We ran DFT-r2SCAN on a (110) film of Ti3W2Zn (about 9 Å thick, with Zr for the outermost Ti) and found that its N(E) within ~0.2 eV of E_F is 1.018 states/eV per atom.
When a Pt-for-Ta substitution (PtTa) (site 1 of 3) in Ta5Si3 (pentatantalum trisilicide) (Fmmm, #69) (site fraction 1/20) is calculated with optPBE-vdW (remark: doubtful: it includes the strain energy of another functional's geometry), the substitutional energy is 0.6 eV.
When a Ga-for-Si substitution (GaSi) (site 2 of 4) in Pd3NiSi4 (Pm, #6) (site fraction 1/16) is calculated with DFT (LDA) (remark: doubtful: it includes the strain energy of another functional's geometry), the substitutional energy is -0.1 eV.
When a neutral Pb-on-Sn antisite in Pb3Sn2SSe4 (I4/mmm) (30-atom cell, from the pure elements) is calculated with DFT-HSE06 (remark: doubtful: the cells may differ in a second way, such as a distortion that only some of them made, so their differences needn't come from the stated change), the defect formation energy is -0.5 eV.